DFT results

1. LaCuOSe (P4/nmm, #129): DFT-r2SCAN net magnetization 0.0 μB/atom